Computed values

Calculations on an O atom (bonded to 3 In; 2.89 Å from the defect) at an O vacancy (charge +2; the missing O was bonded to 3 In and 1 Ga; nearest metals Ga at 2.1 Å, In at 2.3 Å, In at 2.6 Å, In at 2.6 Å and Ga at 3.3 Å) in a-InGaZnO<sub>4</sub> at a low density of 5.53 g/cm³ with LAK on r²SCAN geometries (remark: such values missed their lab check; a learned potential made the glass; includes a lasting rearrangement of the glass) yield a ¹⁷O quadrupolar coupling constant C_Q of 2.55 MHz.